Calculated properties

Compound	Case	Theory	Remark	Result
cleavage of one H atom from adsorbed CH3CHCH to form CH3CCH* and H* on the Sc/Si termination of ScSi(010) (axes chosen so that c < a < b)	-	harmonic transition-state theory on r²SCAN+rVV10//rev-vdW-DF2	the same calculation in rev-vdW-DF2 missed its lab check on barriers; the program warned about an electronic state	200 °C forward rate constant, log10(k/s⁻¹) 1.4; 300 °C forward rate constant, log10(k/s⁻¹) 3.5; 400 °C forward rate constant, log10(k/s⁻¹) 5.0; 300 °C reverse rate constant per site at unit coverages, log10(k/s⁻¹) 5.9
the reaction Ru(acac)2* → Ru(CH3C(O)CHC(CH2)O)(acac)* + H* on Ru(10-11)	acac: acetylacetonate	harmonic transition-state theory on optB88-vdW//rev-vdW-DF2	the same calculation in rev-vdW-DF2 missed its lab check on barriers	200 °C forward rate constant, log10(k/s⁻¹) 11.2; 300 °C forward rate constant, log10(k/s⁻¹) 11.3; 400 °C forward rate constant, log10(k/s⁻¹) 11.4; 300 °C reverse rate constant per site at unit coverages, log10(k/s⁻¹) 5.7
the reaction Ta(N(CH3)2)5(NH2)* → Ta(N(CH3)2)4(NH2)* + N(CH3)2* on N-terminated ε-TaN(10-11)	-	harmonic transition-state theory on r²SCAN+rVV10//rev-vdW-DF2	the same calculation in rev-vdW-DF2 missed its lab check on barriers	200 °C forward rate constant, log10(k/s⁻¹) 10.0; 300 °C forward rate constant, log10(k/s⁻¹) 10.5; 400 °C forward rate constant, log10(k/s⁻¹) 10.8; 300 °C reverse rate constant per site at unit coverages, log10(k/s⁻¹) -14.6
reaction Rh(acac)* → Rh* + acac* on Si-terminated MnP-type RhSi(011) (axes b < a < c)	acac: acetylacetonate	harmonic transition-state theory on optB88-vdW//rev-vdW-DF2	the same calculation in rev-vdW-DF2 missed its lab check on barriers; the saddle is mainly another motion than the bond's breaking	200 °C forward rate constant, log10(k/s⁻¹) 1.4; 300 °C forward rate constant, log10(k/s⁻¹) 3.5; 400 °C forward rate constant, log10(k/s⁻¹) 5.0; 300 °C reverse rate constant per site at unit coverages, log10(k/s⁻¹) 11.8
dissociation of adsorbed HCOOH into adsorbed CHOH and O on CO-precovered Rh(111) (6.0 CO per nm²)	cell cross-section 1.01 nm^2	harmonic transition-state theory on RPBE//rev-vdW-DF2	-	200 °C forward rate constant, log10(k/s⁻¹) -5.0; 300 °C forward rate constant, log10(k/s⁻¹) -2.1; 400 °C forward rate constant, log10(k/s⁻¹) -0.1; 300 °C reverse rate constant per site at unit coverages, log10(k/s⁻¹) 7.8; log10 of the unblocked reaction probability per gas-surface encounter at 300 °C (no blocking by the layer) -17.0
splitting of chemisorbed CH3C(CH3)CH3 into adsorbed CH3C(CH2)CH3 and a hydrogen adatom on Al-terminated RuAl(100)	-	harmonic transition-state theory on r²SCAN+rVV10//rev-vdW-DF2	the same calculation in rev-vdW-DF2 missed its lab check on barriers	200 °C forward rate constant, log10(k/s⁻¹) -1.9; 300 °C forward rate constant, log10(k/s⁻¹) 0.8; 400 °C forward rate constant, log10(k/s⁻¹) 2.7; 300 °C reverse rate constant per site at unit coverages, log10(k/s⁻¹) 5.8
the reaction MoOCl4* + Si* → MoOCl3* + SiCl* on Mo(321)	-	harmonic transition-state theory on optB88-vdW//rev-vdW-DF2	the same calculation in rev-vdW-DF2 missed its lab check on barriers; close to its periodic image, so may depend on the cell's size; only an estimate, as no saddle converged; further bonds break past the saddle	log10 of the site-normalized forward rate constant in s⁻¹ at unit coverages, 200 °C 9.4; log10 of the site-normalized forward rate constant in s⁻¹ at unit coverages, 300 °C 10.0; log10 of the site-normalized forward rate constant in s⁻¹ at unit coverages, 400 °C 10.3; 300 °C reverse rate constant per site at unit coverages, log10(k/s⁻¹) 7.1
the reaction SiH3I* → SiH3* + I* on Cu(111)	-	harmonic transition-state theory on rev-vdW-DF2	this method missed its lab check on barriers	200 °C forward rate constant, log10(k/s⁻¹) 12.1; 300 °C forward rate constant, log10(k/s⁻¹) 12.2; 400 °C forward rate constant, log10(k/s⁻¹) 12.3; 300 °C reverse rate constant per site at unit coverages, log10(k/s⁻¹) 3.3; common logarithm of the reaction probability per molecule striking the surface from the gas at 300 °C 0.0
the reaction Mo(NH)Br* → MoBr* + NH* on Mo/N-terminated β-Mo2N(001)	-	harmonic transition-state theory on rev-vdW-DF2	this method missed its lab check on barriers; the surface itself rearranges; a much lower path may exist	200 °C forward rate constant, log10(k/s⁻¹) -0.7; 300 °C forward rate constant, log10(k/s⁻¹) 1.6; 400 °C forward rate constant, log10(k/s⁻¹) 3.3; 300 °C reverse rate constant per site at unit coverages, log10(k/s⁻¹) 6.0
the reaction cyclo[CH2CH2CH2CH2CH2]* → cyclo[CH2CH2CH2CH2CH]* + H* on Si-terminated ZrSi2(021) (axes c < a < b)	-	harmonic transition-state theory on RPBE//rev-vdW-DF2	the barrier may be too low, as DFT didn't follow the whole path; the reactant is unbound in this method, so this means little	200 °C forward rate constant, log10(k/s⁻¹) -2.5; 300 °C forward rate constant, log10(k/s⁻¹) -0.1; 400 °C forward rate constant, log10(k/s⁻¹) 1.6
reaction W((CH3)3CN)* → W(CH3C(CH2)(CH3)N)* + H* on W(110)	-	harmonic transition-state theory on RPBE//rev-vdW-DF2	a bond is so stretched that an adsorbate may be little more than its pieces; a ligand is bound by another atom than usual; the barrier may be far too high, as the path may not begin at the reactant's lowest pose	200 °C forward rate constant, log10(k/s⁻¹) 0.2; 300 °C forward rate constant, log10(k/s⁻¹) 2.5; 400 °C forward rate constant, log10(k/s⁻¹) 4.0
formation of C* and OH* from CH* and O* on the Ni(111) facet	-	harmonic transition-state theory on optB88-vdW//rev-vdW-DF2	the same calculation in rev-vdW-DF2 missed its lab check on barriers	log10 of the site-normalized forward rate constant in s⁻¹ at unit coverages, 200 °C -5.3; log10 of the site-normalized forward rate constant in s⁻¹ at unit coverages, 300 °C -2.0; log10 of the site-normalized forward rate constant in s⁻¹ at unit coverages, 400 °C 0.3; 300 °C reverse rate constant per site at unit coverages, log10(k/s⁻¹) 3.7
surface reaction Al(N(CH3)2)3(ads) + RhCl3(ads) → Al(N(CH3)2)3Cl(ads) + RhCl2(ads) on Al/Rh-terminated RhAl(110)	-	harmonic transition-state theory on optB88-vdW//rev-vdW-DF2	the same calculation in rev-vdW-DF2 missed its lab check on barriers; only an estimate, as no saddle converged	log10 of the site-normalized forward rate constant in s⁻¹ at unit coverages, 200 °C 6.9; log10 of the site-normalized forward rate constant in s⁻¹ at unit coverages, 300 °C 7.7; log10 of the site-normalized forward rate constant in s⁻¹ at unit coverages, 400 °C 8.3; 300 °C reverse rate constant per site at unit coverages, log10(k/s⁻¹) 3.9
surface step SiClOC(CH3)(CHC(CH3)(O))* → acac* + SiCl* on the Co/Si-terminated CoSi2(110) surface	acac: acetylacetonate	harmonic transition-state theory on r²SCAN+rVV10//rev-vdW-DF2	the same calculation in rev-vdW-DF2 missed its lab check on barriers	200 °C forward rate constant, log10(k/s⁻¹) 5.2; 300 °C forward rate constant, log10(k/s⁻¹) 6.6; 400 °C forward rate constant, log10(k/s⁻¹) 7.5; 300 °C reverse rate constant per site at unit coverages, log10(k/s⁻¹) 2.7
CH3N(CH)CH2(a) → CH3NCH(a) + CH2(a), IrAl(110), Al/Ir termination	-	harmonic transition-state theory on r²SCAN+rVV10//rev-vdW-DF2	the same calculation in rev-vdW-DF2 missed its lab check on barriers	200 °C forward rate constant, log10(k/s⁻¹) 1.1; 300 °C forward rate constant, log10(k/s⁻¹) 3.2; 400 °C forward rate constant, log10(k/s⁻¹) 4.6; 300 °C reverse rate constant per site at unit coverages, log10(k/s⁻¹) 4.6
elementary step cyclo[CCHCH2CH2CHCH]* → cyclo[CCHCH2CHCHCH]* + H* on the Co(0001) surface	-	harmonic transition-state theory on r²SCAN+rVV10//rev-vdW-DF2	the same calculation in rev-vdW-DF2 missed its lab check on barriers	200 °C forward rate constant, log10(k/s⁻¹) 10.6; 300 °C forward rate constant, log10(k/s⁻¹) 11.0; 400 °C forward rate constant, log10(k/s⁻¹) 11.3; 300 °C reverse rate constant per site at unit coverages, log10(k/s⁻¹) 7.1